First-principles data

1. interface between hcp Os(0001) and fcc Cu(111), stacking from bottom to top, 13:16 coincidence cell, strain ≤ 1.2%, close-packed rows rotated by 14° from one crystal to the next: PBEsol + Landauer transport (remark: the same calculation in r2SCAN missed its lab check; an idealized interface) specific resistance 1.38 fΩ m², mean probability of electron backscattering into the lower Os for incidence from that side 67.9 %, mean electron reflection probability for incidence from the upper Cu 58.9 %, Landauer conductance per unit area 0.4579 ×10¹⁵ S/m²
2. interface between hcp Ru(0001) and fcc Rh(111), the lowest in energy of 3 small samples, listed from the bottom up, strained by up to 0.3%, close-packed rows parallel, with about 50% of the atoms exchanged at random between the two interfacial planes: LAK + Landauer transport (remark: the same calculation in r2SCAN missed its lab check on sharp joins of pure metals; the mixing is imposed, and needn't be stable) specific resistance 0.313 fΩ m², mean probability of electron backscattering into the lower Ru for incidence from that side 29.3 %, mean electron reflection probability for incidence from the upper Rh 46.0 %, Landauer conductance per unit area 1.202 ×10¹⁵ S/m²
3. Σ25 (710)[001] symmetric tilt grain boundary in fcc Cu: r2SCAN + Landauer transport (remark: this method missed its lab check; a lower structure may exist) specific resistance 0.0834 fΩ m², mean electron reflection probability 8.55 %, Landauer conductance per unit area 1.026 ×10¹⁵ S/m²
4. Mo/Ta₂N/Mo via interface, bcc (110) on both sides, with ≈10 Å of melt-quenched Ta₂N, lowest-energy of 3 small samples, layers listed bottom to top, close-packed rows parallel: r2SCAN + Landauer transport (remark: this method missed its lab check on sharp joins of pure metals; a learned potential made the glass; the film has reacted with the leads) specific resistance 3.30 fΩ m², mean electron reflection probability 79.3 %, Landauer conductance per unit area 0.2399 ×10¹⁵ S/m²
5. metal-to-metal interface of bcc Mo(001) with an interfacial O dose of 15.1 × 10¹⁴ at/cm², stack order bottom → top, close-packed rows ∥: r2SCAN + Landauer transport (remark: this method missed its lab check on sharp joins of pure metals; an idealized interface; it has moments that may be an artifact; a lower structure may exist) specific resistance 2.32 fΩ m², mean electron reflection probability 74.3 %, Landauer conductance per unit area 0.3198 ×10¹⁵ S/m²
6. hcp Os (10-13)[1-210] symmetric tilt boundary: LAK + Landauer transport (remark: the same calculation in r2SCAN missed its lab check) specific resistance 0.431 fΩ m², mean electron reflection probability 38.5 %, Landauer conductance per unit area 0.8935 ×10¹⁵ S/m²
7. Σ9 (111)/(-1-15)[1-10] asymmetric tilt grain boundary in fluorite NiSi2: r2SCAN + Landauer transport (remark: this method missed its lab check on pure metals' clean boundaries; a lower structure may exist) specific resistance 5.59 fΩ m², electron reflection coefficient R (mean), (111) side incidence 76.4 %, electron reflection coefficient R (mean), (-1-15) side incidence 74.3 %, Landauer conductance per unit area 0.1348 ×10¹⁵ S/m²
8. Ta-terminated rock-salt TaN(111) / MnP-type NiSi(010) junction, stacking from bottom to top, 10:3 coincidence cell, strain ≤ 1.7%, close-packed rows rotated by 7° from one crystal to the next: LAK + Landauer transport (remark: the same calculation in r2SCAN missed its lab check on sharp joins of pure metals; an idealized interface; may not be converged; a lower structure may exist) specific resistance 2.41 fΩ m², average reflection probability for electrons incident from the lower TaN 83.5 %, mean backscattering probability for electrons from the upper NiSi 49.2 %, Landauer conductance per unit area 0.2757 ×10¹⁵ S/m²
9. asymmetric 46.4° grain boundary (12 -11 5)/(16 -3 -5) (Σ29) in fcc Ir: LAK + Landauer transport (remark: the same calculation in r2SCAN missed its lab check) specific resistance 0.629 fΩ m², electron reflection coefficient R (mean), (12 -11 5) side incidence 54.6 %, electron reflection coefficient R (mean), (16 -3 -5) side incidence 56.2 %, Landauer conductance per unit area 0.8809 ×10¹⁵ S/m²
10. the Σ5 (210) twin boundary in B20 CoSi: PBEsol + Landauer transport (remark: the same calculation in r2SCAN missed its lab check on pure metals' clean boundaries; sensitive to the cell, as the crystal has few channels; its magnetic state is unsure) specific resistance 32.2 fΩ m², mean electron reflection probability 70.9 %, Landauer conductance per unit area 0.02198 ×10¹⁵ S/m²
11. the Σ27 (552)[1-10] symmetric tilt grain boundary in CsCl-type RhAl: PBEsol + Landauer transport (remark: the same calculation in r2SCAN missed its lab check on pure metals' clean boundaries) specific resistance 3.37 fΩ m², mean electron reflection probability 59.1 %, Landauer conductance per unit area 0.1754 ×10¹⁵ S/m²
12. fcc Ir(111) / Pd3Si-terminated Fe2P-type Pd2Si(0001) junction, stacking from bottom to top, 16:3 coincidence cell, strain ≤ 1.5%, close-packed rows rotated by 21° from one crystal to the next: LAK + Landauer transport (remark: the same calculation in r2SCAN missed its lab check on sharp joins of pure metals; an idealized interface) specific resistance 2.54 fΩ m², mean probability of electron backscattering into the lower Ir for incidence from that side 85.6 %, mean backscattering probability for electrons from the upper Pd₂Si 46.8 %, Landauer conductance per unit area 0.2604 ×10¹⁵ S/m²